Simulation summary

Within r2SCAN, a Sn substitutional on Mg in MgO (Fm3̄m, No. 225) (site fraction 1/16) is found to have an energy of substitution of 7.2 eV. Within PBEsol, Y₆As₅Bi (C2/m, No. 12) is found to have a θ_D from elastic constants of 316.5 K.